{"compound": "Sr2Ca2As2O", "space_group": "Cmm2", "system": "-1% biaxial strain in the (100) plane", "method": "r2SCAN", "longest Sr bond length in the first coordination shell [Å]": 2.725, "strain along the (100) plane normal [%]": 0.585}
{"compound": "orthorhombic SrZrO3", "space_group": "Pnma", "system": "-1.5% strain applied along the [010] axis", "method": "rev-vdW-DF2", "remark": "doubtful", "direction-averaged hole mass mh (harmonic mean) [m0]": 3.464}
{"compound": "hexagonal WS2", "system": "(0001) plane strained biaxially by -1.5%", "method": "rVV10", "strain along the (0001) plane normal [%]": 0.691}
{"compound": "MnRh2Lu", "space_group": "Fm-3m", "method": "PET-OMat-S (machine-learned potential)", "Voigt–Reuss–Hill shear modulus [GPa]": 58.37, "Young's modulus E in the Hill approximation [GPa]": 152.9, "elastic stiffness coefficient c11 [GPa]": 196.9, "elastic stiffness coefficient c12 [GPa]": 102.5, "elastic stiffness coefficient c44 [GPa]": 67.25, "Poisson's ratio (Hill)": 0.310}
{"compound": "IrAgCu", "space_group": "Imm2", "system": "under 3 GPa", "method": "PBEsol", "N(E) within ~0.2 eV of EF [states/eV per atom]": 0.723, "average Fermi velocity [10⁵ m/s]": 4.593}
{"compound": "SrSc2ZrO6", "space_group": "P2_1/c", "method": "PBEsol", "effective mass of electrons [m0]": 1.24}
{"compound": "Pd2IrNiGe2", "space_group": "P-6m2", "method": "PBEsol", "E_f [eV per atom]": -0.31}
{"compound": "WNbO4", "space_group": "Cmmm", "method": "CHGNet 0.3.0 (machine-learned potential)", "remark": "doubtful: it relaxed to a cell whose proportions differ from the given one's by over 8%", "volume per atom [A^3/atom]": 12.6}